{"compound": "Se", "space_group": "C2221", "method": "r²SCAN+rVV10", "gap slope with pressure [meV/GPa]": -288, "calculated gap slope with log volume [eV]": 3.89, "calculated least direct gap slope with log volume [eV]": 0.59, "hydrostatic bulk modulus [GPa]": 13.5, "experiment": "Se (P3121): pressure slope of the gap = -200 meV/GPa, bulk modulus = 8.3 GPa (298 K)"}